Computed values

1. Pd2ScF8 (space group C2/m): r2SCAN formation energy per atom -2.39 eV atom⁻¹
2. USc2Ra3O9 (space group P-3m1): r2SCAN formation energy per atom -3.46 eV atom⁻¹
3. SnZnF4 (space group C2/c): r2SCAN formation energy per atom -2.39 eV atom⁻¹
4. AuPt2Y2 (space group P4/mbm): r2SCAN formation energy per atom -1.17 eV atom⁻¹
5. RhZn2Al6 (space group P-62m): r2SCAN formation energy per atom -0.24 eV atom⁻¹
6. Cu8Ge3 (space group C2/m): r2SCAN formation energy per atom 0.06 eV atom⁻¹
7. AgMnSe2O8 (space group P-1): r2SCAN formation energy per atom -0.86 eV atom⁻¹
8. Zn3HfSc2 (space group P-3m1): r2SCAN formation energy per atom -0.33 eV atom⁻¹
9. Au2Mg4Ge (space group R-3m): r2SCAN formation energy per atom -0.40 eV atom⁻¹
10. InPdNb2 (space group Pmma): r2SCAN formation energy per atom -0.32 eV atom⁻¹
11. PdCa2As (space group P21/m): r2SCAN formation energy per atom -0.99 eV atom⁻¹
12. Zn6CuZr2 (space group P-3m1): r2SCAN formation energy per atom -0.24 eV atom⁻¹
13. TmLiSiO4 (space group Pnma): r2SCAN formation energy per atom -3.30 eV atom⁻¹
14. VPaBa2O6 (space group Fm-3m): r2SCAN formation energy per atom -3.35 eV atom⁻¹
15. Ga2Ru2YC (space group P4/mmm): r2SCAN formation energy per atom -0.46 eV atom⁻¹
16. InAu2Ca3 (space group P4/mmm): r2SCAN formation energy per atom -0.73 eV atom⁻¹
17. GeS2O8 (space group C2/m): r²SCAN+rVV10 formation energy per atom -1.35 eV atom⁻¹
18. La3InGe (space group Fmmm): r2SCAN formation energy per atom -0.70 eV atom⁻¹
19. C15H16N2O4 (space group P-1): r²SCAN+rVV10 formation energy per atom -0.28 eV atom⁻¹
20. Pd6Sr2SiSb (space group C2/m): r2SCAN formation energy per atom -0.69 eV atom⁻¹
21. Ga3IrSr2 (space group P63/mmc): r2SCAN formation energy per atom -0.57 eV atom⁻¹
22. Ba2PtBi2 (space group C2/m): r²SCAN+rVV10 formation energy per atom -0.92 eV atom⁻¹
23. RhLa2Si3 (space group Fmmm): r2SCAN formation energy per atom -0.98 eV atom⁻¹
24. Al3In5Ba2 (space group P-4m2): r2SCAN formation energy per atom -0.41 eV atom⁻¹